bare monoclinic HfO2(-111), F atom (bonded to B) of intact adsorbed BF3, coverage 0.76 per nm² | HSE06 ΔSCF on r2SCAN+rVV10 geometries (remark: its lab check passed, but had no case like this) | BE(F 1s) relative to E_vac of the surface prior to adsorption (single-line experimental calibration) 691.25 eV